Compound  System  Functional  Remark  Result
N substituting for O near the SiO2/Al0.25Ga0.75N interfaces on both polar faces  5.5 Å into the amorphous SiO2 from interface 2, the N face, (000-1), of Al0.25Ga0.75N against SiO2, at a site bonded to 2 Si  HSE06  one site in one model; its depth differs with its charge; this method missed its lab check; includes rebonding  defect level above the Al0.25Ga0.75N VBM for a change of charge from 0 to -1 with atoms frozen in the initial-state geometry 4.23 eV; E_rel (q: 0 → -1, after the vertical transition) 1.50 eV; defect level above the Al0.25Ga0.75N VBM for a change of charge from -1 to 0 with atoms frozen in the initial-state geometry 0.54 eV; E_rel (q: -1 → 0, after the vertical transition) 2.19 eV; mass-weighted structural difference between the equilibrium geometries in charge states 0 and -1 12.4 amu^½ Å
Al vacancy near the Si3N4/polar-Al0.25Ga0.75N interfaces  3.2 Å into the Al0.25Ga0.75N from interface 1, the metal face, (0001), of Al0.25Ga0.75N against Si3N4, at a site bonded to 4 N  HSE06  one site in one model; the defect moves or rebonds away from this site; this method missed its lab check; includes rebonding  defect level above the Al0.25Ga0.75N VBM for a change of charge from 0 to -1 with atoms frozen in the initial-state geometry 2.14 eV; E_rel (q: 0 → -1, after the vertical transition) 0.72 eV; mass-weighted structural difference between the equilibrium geometries in charge states 0 and -1 4.3 amu^½ Å